Calculated properties

SevenNet-l3i5 (machine-learned potential) run on palladium nickel germanide PdNiGe (P4/nmm, #129), Si_Ge defect, substituted fraction x = 1/8 finished: substitution energy = -0.64 eV